First-principles data

Calculations on the reaction Si-O + HCl → Si-Cl + H-O of one molecule with one Si-O bond in amorphous organosilica (SiCOH) with a quarter of its siloxane linkages replaced by Si-CH₂-Si (represented by Si₃₂C₁₆O₄₈H₃₂) (single typical site: bond length 1.62 Å, Si under attack with 3 O and 1 C neighbors, departing O with 2 Si neighbors and a bond angle of 142°) with r2SCAN on r2SCAN+rVV10 geometries (remark: barely checked against measurements; the glass is a bond-switching model; probably about 0.2 eV too low, to judge by coupled cluster on molecules; the highest of 2 saddles; the attacked bond doesn't fully break; a higher saddle may lie on the way) yield a TS energy (relative to the isolated molecule and bare glass) of 2.20 eV and an energy barrier relative to the most stable pre-reaction complex at the bond of 2.20 eV.

With transition-state theory on ωB97M-V//r2SCAN+rVV10, we obtain for the reaction O-H* + MoOCl4 → O-MoOCl3* + HCl on hydroxylated monoclinic ZrO₂(1̄11) facet bearing 4.5 bridging OH groups per square nanometer (A = 1.33 nm², P = 10 Pa) (remark: r2SCAN+rVV10 missed its lab check on sticking probabilities; a lower path may exist; includes a rearrangement of the surface; the adsorbed product is no minimum) a log10(net TOF / s⁻¹) at 150 °C, without competing reactions of 4.2, a log10(net TOF / s⁻¹) at 250 °C, without competing reactions of 4.2, a log10(net TOF / s⁻¹) at 350 °C, without competing reactions of 4.1 and a log10(net TOF / s⁻¹) at 450 °C, without competing reactions of 4.1.

Calculations on a Ga atom (neighbours O at 1.89, 1.90 and 1.90 Å; H at 1.88 Å; nearest metal Zn at 3.00 Å; 1.66 Å from the defect) with the most spin in its sphere at an O vacancy holding one H (charge 0; as H on metal; the missing O was bonded to 2 Ga and 1 Zn; nearest metals Ga at 1.7 Å, Ga at 2.0 Å, Zn at 2.2 Å, Ga at 3.3 Å and Ga at 3.3 Å) in a-InGaZnO (In:Ga:Zn = 1:4:1) with LAK on r2SCAN geometries (remark: not checked against measurements; a learned potential made the glass; it may ionize in a larger cell; the isotropic part lacks core polarization; this form is never the stable one in HSE06) yield an a_iso for ⁶⁹Ga of 2607 MHz, a principal ⁶⁹Ga hyperfine coupling constant of smallest magnitude of 2553 MHz, an intermediate-magnitude principal component of the gallium-69 hyperfine interaction of 2561 MHz and a principal ⁶⁹Ga hyperfine coupling constant of largest magnitude of 2706 MHz.

With ωB97M-V//ωB97X-D3(BJ), we obtain for the gas-phase dissociative ionization e⁻ + AlH3(thf) → AlH2(thf) + H⁺ + 2 e⁻ (thf: tetrahydrofuran) (remark: not checked against measurements) a thermochemical threshold Eth(0 K) of 17.25 eV.

With PBE0-D3(BJ)//ωB97X-D3(BJ), we obtain for the gas-phase DI channel e⁻ + CH₂SH → 2e⁻ + HSCH⁺ + H (parent molecule: sulfanylmethyl radical) (remark: not checked against measurements) a thermochemical threshold Eth(0 K) of 12.40 eV.

Calculations on Ca substituting for Si in 4H-SiC (energetically preferred configuration in each charge state) with HSE (remark: not checked against measurements) yield a formation energy relative to the unstrained crystal at -1.5% hydrostatic volume strain, charge -1, Fermi energy at the valence band edge of 307 meV, a formation energy relative to the unstrained crystal at +1.5% hydrostatic volume strain, charge -1, Fermi energy at the valence band edge of -303 meV, a change in defect formation energy at -2% biaxial strain in the (001) plane for charge state -1, with the Fermi level at the VBM of 717 meV, a change in defect formation energy at +2% biaxial strain in the (001) plane for charge state -1, with the Fermi level at the VBM of -924 meV, a formation energy at -1% strain under [100] uniaxial stress relative to the unstrained crystal, charge state -1, energetically most favourable orientation, Fermi level at the valence band maximum of 85 meV and a formation energy at +1% strain under [100] uniaxial stress relative to the unstrained crystal, charge state -1, energetically most favourable orientation, Fermi level at the valence band maximum of -207 meV.

Calculations on a Zn atom (bonded to 4 O and 1 H; to 5 O without the defect; 1.87 Å from the defect) at interstitial H (charge -1; as H on metal; nearest metals In at 1.9 Å, Zn at 1.9 Å, Zn at 2.4 Å, In at 2.5 Å and Ga at 3.2 Å) in a-InGaZnO (In:Ga:Zn = 5:1:6) with HSE06 on r2SCAN geometries (remark: such values missed their lab check; a learned potential made the glass; usually not the lowest form at this charge) yield a ⁶⁷Zn quadrupolar coupling constant C_Q of -22.0 MHz.

With ωB97M-V//ωB97X-D3(BJ), we obtain for gaseous OF2 (name: oxygen difluoride) (remark: not checked against measurements) an IE_v of 13.23 eV, an AEA (highly stretched anion) of 2.47 eV and a vertical photodetachment energy of the anion (markedly stretched structure) of 4.04 eV.